DFT results

formula  system  theory  remark  result
otherwise H-covered Si(001)-2×1  band of the symmetric Ge-H stretch of GeH3 bonded to Ge (one mode per cell) at the reacting site after the step GeH4(g) → GeH3* + H* (at the two atoms of one dimer (bare Ge and bare Ge)), 2.4 nm² cell  DFT (PBEsol)  not checked against measurements; the product may have lower forms  infrared intensity (per cell, field normal to the surface) 25 km/mol
α-cristobalite SiO2(101) with 4.9 single silanols per nm²  band of the C-C stretch of CH bonded to two C and Hf (mixed with the skeletal bend at HfH bonded to five C, N and O; the lower in wavenumber of 2 such; one mode per cell) at the reacting site after the step O-Hf(C5H5)(NMe2)2* → O-HfH(C5H5)(NMe2)* + MeN=CH2 (earlier: HfCp(NMe2)3 binds at O-H and loses NMe2 as HNMe2), 1.6 nm² cell  DFT (PBEsol)  not checked against measurements; the product may have lower forms; rough, from few k-points  infrared intensity (per cell, summed over both in-plane directions) 0.1 km/mol